First-principles data

Calculations on (Gd, H) co-doped rutile TiO<sub>2</sub> (1 Ti-site Gd and 1 interstitial H in 16 f.u.) (most stable of the configurations tested, unstressed P1 structure, axes as in ideal rutile with a ≤ b) with r2SCAN+rVV10 (remark: not checked against measurements; the rutile cell can't hold a distortion that may lower it; undoped rutile TiO2 comes out much too soft; includes local shifts around the defects) yield an avg. Ti polar shift ∥ a of 0.011 Å, an average b-axis polar displacement of titanium atoms of 0.024 Å and a polar displacement parallel to c averaged over titanium sites of 0.029 Å.